When the Ba_{Hf}-S_{O} complex in baddeleyite-type hafnia (charge -2, on the O site with 3 Hf at 2.04 to 2.14 Å, atom: S with 4 Hf at 2.40 to 3.22 Å, 9 O at 2.63 to 3.07 Å and 1 Ba at 2.87 Å, part of the defect) is calculated with r2SCAN, the ground-state Bader charge of S is -1.16 e.